{"formula": "RuCoNiAl3", "sg": "#99", "case": "ε_biax = +2% in the (001) plane", "xc": "GGA-PBEsol", "intrinsic resistivity at 300 K [micro-ohm cm]": 11}
{"formula": "Y6Zn4InGa", "sg": "#12", "xc": "vdW-DF-cx", "remark": "doubtful: it includes the strain energy of another functional's geometry", "formation energy per atom [eV/atom]": -0.5}
{"formula": "CsRbThGeS4", "sg": "P2/m", "xc": "GGA-PBEsol", "incompressibility [GPa]": 43}
{"formula": "Mg2AgZn2Hg", "sg": "#12", "xc": "PBEsol+D3", "remark": "doubtful: it includes the strain energy of another functional's geometry", "mixing energy relative to Mg2AgZn3 and Mg2AgHg3 in the R-3m structure [meV per atom]": -6.656}
{"formula": "Ti3Ir2NiGa2Al", "sg": "Amm2", "xc": "r²SCAN", "volume per atom [Å^3/atom]": 15}
{"formula": "NaCaBN2", "sg": "#119", "xc": "PET-OMAD-S (machine-learned potential)", "GH [GPa]": 11.36, "Young's modulus (Voigt–Reuss–Hill average) [GPa]": 31.89, "elastic tensor component C11 [GPa]": 80.55, "elastic tensor component C12 [GPa]": 51.25, "elastic tensor component C13 [GPa]": 39.02, "elastic tensor component C33 [GPa]": 78.16}
{"formula": "NbV3Pd8", "sg": "#12", "xc": "PBEsol+DMFT", "largest long-lived d-shell local moment in the paramagnetic state [μ_B]": 0.614, "largest instantaneous d-electron local moment [μ_B]": 2.078, "quasiparticle mass enhancement 1/Z": 1.398}
{"formula": "AlB3N3As", "sg": "#6", "xc": "RPA@r2SCAN", "formation energy per atom [eV/atom]": -0.5}
{"formula": "SrV2O6", "sg": "C2/m", "xc": "r2SCAN+D3(BJ)", "static dielectric constant": 23}
{"formula": "Be2Ge2PAs3", "sg": "#5", "xc": "SCAN0", "calculated band-gap energy [eV]": 2.1}
{"formula": "BaSrNb2O6", "sg": "#225", "case": "10 GPa", "xc": "HISS", "volume per atom [Å^3/atom]": 13}
{"formula": "Ag2CuMg", "sg": "#25", "xc": "GGA-PBEsol", "Poisson's ratio (Voigt–Reuss–Hill average)": 0.381, "longitudinal wave velocity of the polycrystalline aggregate [km s⁻¹]": 4.030, "transverse elastic wave velocity in the polycrystal [km s⁻¹]": 1.770, "θD from the mean sound velocity [K]": 237.3}